Compound & Symmetry & System & Functional & Remark & Result \\
\hline
dissociative electron capture by gaseous RuO$_{2}$F to give RuO$_{2}$ + F⁻ & - & - & ωB97M-V//ωB97X-D3(BJ) & not checked against measurements & thermochemical threshold energy at 0 K 0.53 eV \\
*CHCHC → *CCHC + *H on Al$_{3}$Ta(110) (Al-terminated) & - & - & harmonic transition-state theory on RPBE//rev-vdW-DF2 & a much lower path may exist & log10 of the forward rate constant in s⁻¹ (200 °C) -2.0; log10 of the forward rate constant in s⁻¹ (300 °C) 0.7; log10 of the forward rate constant in s⁻¹ (400 °C) 2.5; log10 of the backward rate constant in s⁻¹ (300 °C, per site at unit coverages) 6.6 \\
SiCl3OH adsorbed on Si-terminated tetragonal WSi2(112) & - & - & optB88-vdW//rev-vdW-DF2 & the same calculation in rev-vdW-DF2 missed its lab check on binding energies & harmonic free energy of adsorption at 10 Pa (200 °C) 0.66 eV; harmonic free energy of adsorption at 10 Pa (300 °C) 0.91 eV; harmonic free energy of adsorption at 10 Pa (400 °C) 1.16 eV \\
cyclo[CH(SiCl$_{3}$)CHCHCHCH](ads) on TaSi$_{2}$(10-12), Si-terminated & - & - & rev-vdW-DF2 & this method missed its lab check & adsorption energy (negative if bound) -1.30 eV; formation energy (against HCl(g), SiH4(g), CH4(g) and H2(g)) 2.14 eV \\
the gas-phase dissociative electron attachment e⁻ + InMe3(NCMe) → InMe2(NCMe)⁻ (as loosely held pieces) + CH3 & - & NCMe: acetonitrile & PBE0-D3(BJ)//ωB97X-D3(BJ) & not checked against measurements & thermochemical threshold energy at 0 K 1.44 eV \\
amorphous Al2O3 with 7.2 OH per nm² & - & reaction O-H* + acetone → O-(acetone·H)*, 1.11 nm² cell & HSE06-D3(BJ)//r2SCAN+rVV10 & not checked against measurements; includes a surface proton's move; one patch of a glass that a learned potential made; the slab has a lower form & reaction energy (from the separated reactants to the adsorbed products) 0.01 eV \\
non-crystalline In–Ga–Zn oxide with [In]:[Ga]:[Zn] = 1:3:2 & - & Ga atom (with a share of the trapped electrons; neighbours O at 1.87, 1.98 and 1.99 Å; nearest metal Ga at 2.53 Å; 1.4 Å from the defect) at an O vacancy (charge 0; the missing O was bonded to 3 Ga; nearest metals Ga at 1.4 Å, Ga at 1.6 Å, Ga at 3.3 Å, Zn at 3.3 Å and Zn at 3.3 Å) & r2SCAN ΔSCF & not checked against measurements; a learned potential made the glass & core-level Ga 2p binding-energy shift (relative to its element's mean in the defect-free film) -0.33 eV \\
clean Mo(110) surface & - & butanethiol adsorbed, simulation cell cross-section 1.12 nm² & RPBE//r2SCAN+rVV10 & not checked against measurements & molecular adsorption energy (negative if bound) -0.73 eV \\
reactant complex of the gas-phase ligand exchange SiHCl3 + Al(N(CH3)2)3 → SiHCl2N(CH3)2 + Al(N(CH3)2)2Cl & - & S = 0 & ωB97X-D3(BJ) & - & Si-Cl distance (bond that the reaction breaks) 2.05 Å; Si-Cl Mayer bond order (bond that the reaction breaks) 1.21; Al-N distance (bond that the reaction breaks) 1.99 Å; Al-N Mayer bond order (bond that the reaction breaks) 0.58; Si-N distance (bond that the reaction forms) 1.82 Å; Si-N Mayer bond order (bond that the reaction forms) 0.88 \\
antiparallel bilayer of boron phosphide on WS2 midway between AbA Ba and AbA Cb stacking & - & stacking order: bottom → top, anions: uppercase, in-plane lattices: strained to match & r2SCAN+rVV10 & not checked against measurements & energy relative to AbA Ba stacking -4.83 meV per unit cell; interlayer spacing between the facing atomic planes 3.525 Å; electrostatic potential step (vacuum above minus below) 115.9 mV \\
SiH3Cl adsorbed on Si-terminated tetragonal MoSi2(112) & - & - & rev-vdW-DF2 & - & Si-H bond length within the adsorbate 1.49 Å; Si-Cl bond length within the adsorbate 2.09 Å \\
gaseous Co(acac)(CO)2 & - & acac: acetylacetonato & PBE0-D3(BJ) & a ground state's spin is unsure & dipole moment 2.06 D; HOMO energy -6.40 eV; theoretical HOMO-LUMO gap 4.74 eV; zero-point energy 336.7 kJ/mol; standard entropy at 298 K 507 J/(mol K); harmonic wavenumber of the strongest infrared band 2114 cm-1 \\
4-layer stack of BN in Ab Ba Ab Ba stacking & - & stacking listed bottom to top, anions in uppercase & r2SCAN+rVV10 & not checked against measurements & share of the conduction band minimum on layer 1 from the bottom 11 %; share of the conduction band minimum on layer 2 from the bottom 39 %; share of the conduction band minimum on layer 3 from the bottom 39 %; share of the conduction band minimum on layer 4 from the bottom 11 % \\
beta-Si3N4 & P63/m & S on N's site, 2c (on the threefold axis) N site, charge +1, no free-carrier scattering, 1e20 defects/cm³ & PBEsol (partly with r2SCAN force constants) + T-matrix and Boltzmann transport & the same calculation in r2SCAN missed its lab check on dopants that give free carriers; the defect's scattering is probably a little low; this method makes the pure crystal's conductivity far too high & mean phonon-defect scattering rate (2 THz) 0.31 ns⁻¹; mean phonon-defect scattering rate (3 THz) 3.7 ns⁻¹; mean phonon-defect scattering rate (4 THz) 11 ns⁻¹; mean phonon-defect scattering rate (6 THz) 150 ns⁻¹; mean phonon-defect scattering rate (8 THz) 88 ns⁻¹; mean phonon-defect scattering rate (12 THz) 86 ns⁻¹ \\
pseudomorphically strained Pt thin film on an adsorbate-free Ti-terminated TiN(111) substrate & - & 3 atomic layers thick & r2SCAN+rVV10 & the slab's magnetism may be an artefact & work function 5.68 eV; shortest distance from the first layer to substrate Ti 2.67 Å; Bader charge per atom of the first layer -0.67 e; magnitude of the top layer's Hirshfeld spin moment per atom 0.44 μB; top layer's d-band centre relative to the Fermi level -2.04 eV \\
amorphous HfO2 with 6.7 OH per nm² & - & reaction [CHO2]* + HfCl4 → Cl* + [CHO2]HfCl3* at a full inhibitor layer of HCOOH (bound by HCOOH + OH* → CHO2* + H2O; 6.7 per nm²), less one molecule per cell,, 1.19 nm² cell & rev-vdW-DF2//r2SCAN+rVV10 & not checked against measurements; from a constrained structure, not a true saddle; one patch of a glass that a learned potential made & transition-state energy (relative to the separated reactants) -0.78 eV; activation barrier (from the adsorbed state) 0.30 eV \\
GeS$_{2}$ with an amorphous structure & - & reaction Ge-S + HF → Ge-F + H-S of one molecule with one Ge-S bond, one 2.23 Å bond taken as typical, in a 109° Ge–S–Ge linkage with 4 S on the attacked Ge and 2 Ge on the leaving-group S, on reaching the transition state & r2SCAN+rVV10 & a learned potential made the glass & imaginary wavenumber with the rest of the glass held still 399 cm-1; distance from the attacked Ge to the leaving S 2.57 Å; distance from the attacked Ge to the molecule's F 2.06 Å; distance from the molecule's F to the transferred H 1.13 Å; distance from the leaving S to the transferred H 1.64 Å \\
non-crystalline In–Ga–Zn oxide with [In]:[Ga]:[Zn] = 1:1:2 & - & In atom (bonded to 6 O; 3.62 Å from the defect) at interstitial H (charge -1; as H on metal; nearest metals Zn at 1.7 Å, Ga at 1.7 Å, Zn at 2.9 Å, Zn at 3.0 Å and In at 3.3 Å) & HSE06 on r2SCAN geometries & such values missed their lab check, which had only other elements; a learned potential made the glass; usually not the lowest form at this charge; includes a lasting rearrangement of the glass & quadrupole coupling C_Q of ¹¹⁵In -188 MHz \\
gaseous SFCl⁺ & - & doublet, cation of: chlorofluorosulfur & ωB97X-D3(BJ) & - & zero-point energy 0.122 eV \\
wurtzite GaN & P6$_{3}$mc & Pt$_{\mathrm{Ga}}$ defect, defect conc. 1E20/cm³, zero charge, 3 unpaired e⁻, directional avg. & PBEsol (partly with r2SCAN force constants) + T-matrix and Boltzmann transport & the same calculation in r2SCAN missed its lab check; leaves out scattering by the defect's spin or reorientation & lattice thermal conductivity at 300 K (free paths limited by boundaries to 20 nm) 16.4 W/(m K); lattice thermal conductivity at 300 K (free paths limited by boundaries to 100 nm) 35.1 W/(m K); lattice thermal conductivity at 300 K (free paths limited by boundaries to 1000 nm) 58.2 W/(m K) \\
isolated Cu adatom on Cu(111) with 0.25 ML of Si substituted into the surface layer & - & - & r2SCAN+rVV10 & the added element's arrangement is assumed & distance to the nearest Cu atom (at the easiest hop's saddle) 2.30 Å; height above the clean surface's outermost atom (at the easiest hop's saddle) 1.81 Å; Bader charge (at the easiest hop's saddle) 0.09 e; magnitude of its Hirshfeld spin moment (at the easiest hop's saddle) 0.00 μB \\
reaction cyclo[CH2CHCHCHCHCH]* → C6H6* + H* on Al-terminated RuAl(100) & - & - & rev-vdW-DF2 & this method missed its lab check & activation barrier from the adsorbed reactant 0.96 eV \\
Si$_{2}$N$_{2}$O with an amorphous structure & - & reaction Si-N + H2 → Si-H + H-N of one molecule with one Si-N bond, single reaction site picked for a low TS: breaking bond 1.77 Å, first shell of attacked Si 4 N, first shell of leaving N 3 Si, angles to the bond at leaving atom 120° and 132° & r2SCAN+rVV10 & a learned potential made the glass & zero-point correction to the energy of the molecule beside the bond before it reacts (relative to the free gas and the empty glass) 0.13 eV; zero-point correction to the reaction energy (from the free gas and the empty glass) 0.30 eV \\
Ru5/Ta(110) & - & non-reacted adsorption configuration & r2SCAN+rVV10 & this method missed its lab check & energy of the heaped or upright form less the flat-lying form 3.01 eV \\
isolated neutral Li–Al atom pair & - & energy: CM frame, scattering: classical, potential: repulsive part, state: lowest found & scalar-relativistic CCSD(T) & not checked against measurements & momentum-transfer cross section (at 100 eV) 1.34 Å²; momentum-transfer cross section (at 300 eV) 0.628 Å²; momentum-transfer cross section (at 1000 eV) 0.202 Å²; momentum-transfer cross section (at 3000 eV) 0.0608 Å² \\
gaseous PbMe⁻ & - & triplet, anion of: methyllead & PBE0-D3(BJ)//ωB97X-D3(BJ) & the singlet is spin-contaminated, so the true gap is probably about twice this & electronic energy of the singlet relative to the triplet 0.23 eV \\
a-InGaZnO$_{4}$ model prepared by cooling at 270 K/ps & - & O atom (bonded to 2 In and 1 Zn; 2.94 Å from the defect) at an O vacancy holding one H (charge +1; as H on metal; the missing O was bonded to 2 In and 2 Ga; nearest metals Ga at 1.8 Å, In at 2.1 Å, Ga at 2.3 Å, In at 2.5 Å and In at 3.6 Å) & r2SCAN & not checked against measurements; a learned potential made the glass; without the cell's charged background, about 0.2 eV higher per unit of positive charge; with the core hole its sign may differ & initial-state O 1s binding-energy shift (relative to its element's mean in the defect-free film) -0.42 eV; initial-state O 1s binding-energy shift (relative to the same atom without the defect) 0.09 eV \\
the aqueous cleavage of the Ge-H bond of Ge(OH)3-H by OH⁻ & - & 3 further explicit waters, etchant at 1 mol/L, associative path & ωB97M-V/SMD//B3LYP-D4 & this method missed its lab check; ωB97M-V's barriers for Ge and SiGe are far above those from measured etch rates & gas-phase electronic part of the Gibbs energy barrier at 25 °C -39.4 kJ/mol; continuum solvation part of the Gibbs energy barrier at 25 °C 73.9 kJ/mol; zero-point part of the Gibbs energy barrier at 25 °C 6.6 kJ/mol; thermal enthalpy part of the Gibbs energy barrier at 25 °C -3.8 kJ/mol; entropic (-TΔS) part of the Gibbs energy barrier at 25 °C 55.8 kJ/mol \\
otherwise H-covered (11-20) surface of 4H-SiC & - & reaction C2H4(g) → C2H4* (addition to dangling bonds; one C atom bonds to the bare site) at a bare Si atom, neighbouring C capped by H, 1.07 nm² simulation cell & r2SCAN+rVV10 & - & zero-point correction to the reaction energy (from the separated reactants to the product) 0.03 eV \\
intermediate of the gas-phase reaction Al(CH3CH(CH3)O)(CH3)2 + HOSiH2OSiH2OH → Al(OSiH2OSiH2OH)(CH3CH(CH3)O)(CH3) + CH4 & - & singlet, whose only reacting bonds are the old H-O and the new Al-O and the new H-C; path: direct proton transfer from the second OH; second reactant: a molecular model of a pair of neighbouring silanols; surface modeled: silica & ωB97M-V//ωB97X-D3(BJ) & not checked against measurements & enthalpy at 298 K relative to the separated reactants -237.6 kJ/mol \\
aqueous oxidation of the Si-Si bond of Si(SiH3)(OH)2-SiH3 (a cluster model of silicon) by H2O2 with H3O⁺ & - & 3 more explicit waters, c(etchant) = 1 mol/L, etchant preassembled, oxidation in multiple steps & ωB97M-V/C-PCM//B3LYP-D4 & this method missed its lab check & Gibbs energy of the reactant complex relative to the separated reactants (25 °C) 5.9 kJ/mol; Gibbs energy of the intermediate relative to the separated reactants (adduct, 25 °C) 51.5 kJ/mol; Gibbs energy of the second transition state relative to the separated reactants (Si-O forms, Si-Si breaks, O-O breaks and 3 H transfers, 25 °C) 89.6 kJ/mol; Gibbs energy of the product complex relative to the separated reactants (25 °C) -552.7 kJ/mol \\
gaseous CF3CH2CHF2 & - & name: 1,1,1,3,3-pentafluoropropane & CCSD(T)//ωB97X-D3(BJ) & - & vertical ionization energy 13.29 eV \\